Computed values

titanium monoaluminide in #221, lattice fixed to that of FeAl by r2SCAN => mean distance to the nearest neighbour 2.469 Å, mean distance from the Ti site to its 8 nearest neighbours 2.469 Å